{"compound": "Ti₃PtN (titanium platinum nitride)", "space_group": "Pmmm", "method": "optB86b-vdW", "density of states within about 0.2 eV of the Fermi energy [states/eV per atom]": 0.893}
{"compound": "Rh5Cd", "space_group": "P4/mmm", "system": "+2.4% uniaxial strain along [110], other dimensions held", "method": "PBEsol", "density of states within about 0.2 eV of the Fermi energy [states/eV per atom]": 1.343, "energy relative to the unstrained structure [meV atom⁻¹]": 9.282, "uniaxial stress (+ tensile, − compressive) [GPa]": 8.235}
{"compound": "In₂AlP₃ (indium aluminum phosphide)", "space_group": "P-3m1", "method": "HSE06", "density of states within about 0.2 eV of the Fermi energy [states/eV per atom]": 0.419}
{"compound": "Pd5Mg", "space_group": "P-62m", "system": "on the lattice of Pd5Zn", "method": "mBEEF", "remark": "doubtful", "density of states within about 0.2 eV of the Fermi energy [states/eV per atom]": 1.171}
{"compound": "Ir-In compound IrIn₂", "space_group": "Fm-3m", "method": "HSE06", "density of states within about 0.2 eV of the Fermi energy [states/eV per atom]": 0.401, "average band velocity magnitude at E_F [10⁵ m/s]": 10.36}
{"compound": "Cu₂Si (copper silicide)", "space_group": "R-3m", "method": "r²SCAN+rVV10", "density of states within about 0.2 eV of the Fermi energy [states/eV per atom]": 0.248}
{"compound": "NbRuSi (niobium ruthenium silicide)", "space_group": "P4/nmm", "method": "PBEsol", "density of states within about 0.2 eV of the Fermi energy [states/eV per atom]": 0.716, "G_Hill [GPa]": 87.80, "polycrystalline Young's modulus (Hill) [GPa]": 232.2, "C11 [GPa]": 278.3, "C12 [GPa]": 176.0, "C13 [GPa]": 167.6}
{"compound": "SrAuSb (strontium gold antimonide)", "space_group": "P-6m2", "system": "+0.8% uniaxial strain along [11-20]", "method": "BEEF-vdW", "density of states within about 0.2 eV of the Fermi energy [states/eV per atom]": 0.082, "energy relative to the unstrained structure [meV atom⁻¹]": 0.466, "uniaxial stress (+ tensile, − compressive) [GPa]": 0.640}
{"compound": "hcp iron", "space_group": "P6₃/mmc", "system": "+0.75% biaxial strain in the (11-20) plane", "method": "r²SCAN-L", "density of states within about 0.2 eV of the Fermi energy [states/eV per atom]": 1.284, "average band velocity magnitude at E_F [10⁵ m/s]": 3.543, "energy relative to the unstrained structure [meV atom⁻¹]": 1.739, "average in-plane stress (tensile positive) [GPa]": 4.602}
{"compound": "PtPdAgSb (platinum palladium silver antimonide)", "space_group": "F-43m", "method": "LAK", "density of states within about 0.2 eV of the Fermi energy [states/eV per atom]": 0.428, "average band velocity magnitude at E_F [10⁵ m/s]": 7.219}
{"compound": "Ca2YZn3", "space_group": "P4/mmm", "method": "optB88-vdW", "density of states within about 0.2 eV of the Fermi energy [states/eV per atom]": 0.738}
{"compound": "ordered Zr₀.₅Ti₀.₅VN₂", "space_group": "Pmmm", "method": "MVS", "density of states within about 0.2 eV of the Fermi energy [states/eV per atom]": 0.620}
{"compound": "Ru-Rh-Pt compound RuRh₂Pt", "space_group": "I-4m2", "method": "WC", "density of states within about 0.2 eV of the Fermi energy [states/eV per atom]": 1.213, "average band velocity magnitude at E_F [10⁵ m/s]": 4.391}
{"compound": "Ta-Pt compound TaPt", "space_group": "P4/mmm", "method": "SCAN", "density of states within about 0.2 eV of the Fermi energy [states/eV per atom]": 0.455, "average band velocity magnitude at E_F [10⁵ m/s]": 7.025}
{"compound": "Mg-Zr-Rh compound MgZr₂Rh", "space_group": "P4mm", "system": "at 6 GPa", "method": "HISS", "density of states within about 0.2 eV of the Fermi energy [states/eV per atom]": 0.360, "average band velocity magnitude at E_F [10⁵ m/s]": 5.032}
{"compound": "La₂InNiB₂N₂", "space_group": "P-4m2", "method": "HISS+SOC", "density of states within about 0.2 eV of the Fermi energy [states/eV per atom]": 0.251}